Compound & Symmetry & System & Theory & Remark & Result \\
\hline
zircon-type HfSiO$_4$ & - & nitrogen-hydrogen pair (N$_{O}$–H$_{i}$), charge +2, C1 symmetry, local vibrational mode: the highest of 4, mainly a stretch of N-H & DFT (r2SCAN) & - & anharmonic fundamental wavenumber (along this mode alone) 3118 cm-1; anharmonic first-overtone wavenumber 6063 cm-1; anharmonic fundamental wavenumber (with D in place of H) 2308 cm-1; anharmonic H/D wavenumber ratio 1.351; anharmonic change of the wavenumber (from the harmonic one) -5.0 % \\
4H-SiC & #186 & magnesium on the carbon site, 4H phase, quasicubic C site, charge-neutral, Mg displaced into an interstitial–vacancy-like configuration, defect density 1e20 cm⁻³, within the RTA at 300 K & PBEsol (partly with r2SCAN force constants) + T-matrix and Boltzmann transport & the same calculation in r2SCAN missed its lab check; from a small supercell, whose images affect the defect strongly & phonon frequency (below which 50% of the heat is carried) 2.3 THz; phonon mean free path (below which 50% of the heat is carried) 2400 nm \\
amorphous SiO2 with 4.1 OH per nm² & - & reaction [C4H10O2Si]H* + MoCl5 → [C4H10O2Si]MoCl4* + HCl at a full inhibitor layer of butyltrihydroxysilane (bound by Si(nBu)(OH)3 + H* → SiC4H11O2* + H2O; 2.8 per nm²), less one molecule per cell,, 1.45 nm² cell & r2SCAN+rVV10 & an unconfirmed saddle; one patch of a glass that a learned potential made; the slab has a lower form & reacting H-Cl distance at the transition state 1.47 Å; reacting Mo-O distance at the transition state 1.95 Å; reacting O-H distance at the transition state 1.32 Å; reacting Mo-Cl distance at the transition state 2.67 Å \\
Ru(Me-amd)2(CO)2 adsorbed on Al-terminated RuAl(100) & - & Me-amd: N,N'-dimethylacetamidinate & RPBE//rev-vdW-DF2 & the same calculation in rev-vdW-DF2 missed its lab check & adsorption energy (negative if bound) -0.07 eV; formation energy (against Ru(s), CH4(g), NH3(g), H2O(g) and H2(g)) 15.18 eV \\
Ni(dmap)2 adsorbed on Ni(111) & - & dmap: 1-dimethylamino-2-propoxide & rev-vdW-DF2 & - & zero-point energy change on adsorption -0.07 eV; net Bader charge on the adsorbate -0.20 e; work function change on adsorption (one adsorbate per 1.32 nm²) -1.81 eV; highest harmonic wavenumber of the adsorbate 3059 cm-1 \\
HfO$_2$ in the orthorhombic Pbcn structure with 18.8% Ti substitution on the cation sublattice & - & σ = 0, single SQS configuration, Hf$_{26}$Ti$_6$O$_{64}$ & DFT-LDA & not checked against measurements & energy relative to the polar Pca21 phase 65.6 meV per formula unit \\
reaction Al(CH3)3* → Al(CH3)2* + CH3* on Al/Ni-terminated NiAl(110) precovered with 8.5 CO per nm² & - & slab cell with a surface area of 0.94 nm² & RPBE//rev-vdW-DF2 & this method puts whole depositions too far uphill; it may split as it lands & reaction energy (each species adsorbed separately) 0.93 eV \\
baddeleyite (ZrO$_2$) & - & aluminum on the zirconium site, charge +1, spin 1, about C1 symmetry, nucleus: Zr with 7 O at 2.03 to 2.28 Å, 2.28 Å from the atom with the most spin & hybrid DFT (HSE06) & a lower, rearranged state exists; the isotropic part is numerically unsure by about 3 MHz; the isotropic part lacks core polarization & isotropic ⁹¹Zr hyperfine coupling a 9.40 MHz \\